MnSO4 (Cmcm): theory against experiment

Formation energy
- calculated, r²SCAN+U+rVV10: -1.83 eV/atom
- calculated, HSE: -1.722 eV/atom
- calculated, PBE0: -1.729 eV/atom
- calculated, LDA: -1.621 eV/atom
- calculated, GGA-PBE: -1.426 eV/atom
- calculated, r²SCANh: -1.799 eV/atom
- calculated, r²SCAN: -1.728 eV/atom
- calculated, optB88-vdW: -1.532 eV/atom
- calculated, optB86b-vdW: -1.507 eV/atom
- calculated, r²SCAN0: -1.876 eV/atom
- calculated, r²SCAN+D4: -1.774 eV/atom
- calculated, PET-OMATPES (a learned potential that was trained on r²SCAN), at its own relaxed structure and not DFT's: -1.742 eV/atom
- calculated, rev-vdW-DF2: -1.488 eV/atom
- calculated, PBE+U: -2.045 eV/atom
- measured: -254.6 kcal/mol, or -1.8401 eV/atom (formation enthalpy, 298 K, evaluated from literature data)
- measured: -1065.2 kJ/mol, or -1.84 eV/atom (formation enthalpy, orthorhombic)

Curie-Weiss temperature
- calculated, r²SCAN+U: -24 K
- measured: -24 K (magnetic susceptibility)